According to DFT-r2SCAN, KZnP in P6<sub>3</sub>/mmc has a maximum directional lattice thermal conductivity at 300 K from the Boltzmann transport equation with r2SCAN of 8.27 W/(m·K), a MFP below which phonons contribute 50% of κ<sub>lat</sub> at 300 K (r²SCAN, BTE) of 20.6 nm and a Tr(κ<sub>L</sub>)/3 of the isotopically pure material at 300 K (BTE, r2SCAN functional) of 6.69 W/(m·K).